Simulation summary

PBEsol on HSE06 bands + spin-orbit coupling predicts that GaAlTeS in P3m1 ((0001)-plane biaxial strain: -2.4%) (remark: doubtful) has an isotropically averaged hole mobility (T = 300 K) of 216.4 cm2/V·s, a 300 K average hole mobility in the plane of the applied strain of 324.4 cm2/V·s and an out-of-plane hole mobility at 300 K (normal to the strain plane) of 0.343 cm2/V·s.